DFT results

When Sn<sub>3</sub>Ge<sub>2</sub> (tin germanide) in C2, monoclinic is calculated with HSE06, the density of states within about 0.4 eV of the Fermi level is 0.044 states/eV per atom.
When Si<sub>B</sub> (next to 3 As and 1 P) in In<sub>3</sub>B<sub>3</sub>P<sub>5</sub>As in P3m1, trigonal (1 in 9) is calculated with HISS, the density of states within about 0.4 eV of the Fermi level is 0.055 states/eV per atom.
We ran r2SCAN+SOC on a neutral As vacancy (next to 3 Al and 1 Ga) in Ga3Al3N4As2 in P3m1 (36-atom cell) and found that its density of states within about 0.4 eV of the Fermi level is 0.100 states/eV per atom.
We ran rVV10 on Nb<sub>3</sub>VS<sub>8</sub> (niobium vanadium sulfide) in Imm2, orthorhombic and found that its density of states within about 0.4 eV of the Fermi level is 0.600 states/eV per atom, its spin polarisation near the Fermi level is -12.22 %, its largest spin moment on one atom is 1.010 μB and its energy of mixing from NbS2 and VS2 in the P63/mmc structure is 8.009 meV/atom.
We ran PBEsol on Co4PdSe8 in I-4m2 and found that its density of states within about 0.4 eV of the Fermi level is 0.552 states/eV per atom.
When a neutral Ru-on-Al antisite (site 1 of 2) in TiRu5Al4 in P4/mmm (40-atom cell) is calculated with r2SCAN, the density of states within about 0.4 eV of the Fermi level is 0.632 states/eV per atom.
When LaCoO<sub>3</sub> (lanthanum cobalt oxide) in Pnma, orthorhombic is calculated with vdW-DF-cx (remark: doubtful: the average over energy may be far from the value at the Fermi level itself, and can even change the other way), the density of states within about 0.4 eV of the Fermi level is 0.727 states/eV per atom.
We ran SCAN+rVV10 on Ti4AuGa3 in P4/mmm and found that its density of states within about 0.4 eV of the Fermi level is 0.717 states/eV per atom.